Simulation summary

1. MgCdSe2 (R3m): DFT-HSE06 calculated energy gap 2.3 eV
2. Rb9Rh2O9 (C2/m): DFT-r2SCAN calculated energy gap 0.2 eV
3. NaLiSi3O7 (C2221): DFT-r2SCAN calculated energy gap 5.2 eV
4. SrMnZnAs2 (P-3m1): DFT-HSE06 calculated energy gap 0.9 eV
5. BaPd2Sn2 (P4/nmm): DFT-r2SCAN calculated energy gap 0.0 eV
6. KSbB2O6 (Cc): DD-r²SCANH with spin-orbit coupling calculated energy gap 7.2 eV
7. Li2ZnB2O5 (P1): DFT-HSE06 calculated energy gap 6.0 eV
8. LiSr2AlSn2 (Pmc21): DFT-PBE calculated energy gap 0.0 eV